Calculated properties

PtCu intermetallic in C2 (under biaxial strain of -3.6% in the (100) plane, other dimensions fixed) was studied in EAM (force field), where its strain-induced change in total energy equals 48.64 meV per atom and its average of the two in-plane principal stresses (tension taken as positive) equals -18.44 GPa. Ba4AsS3 in Pm-3m (+2.4% biaxial strain in the (111) plane) was studied in PET-MAD-S 1.6 (machine-learned potential), where its strain-induced change in total energy equals 8.734 meV per atom and its average of the two in-plane principal stresses (tension taken as positive) equals 1.685 GPa.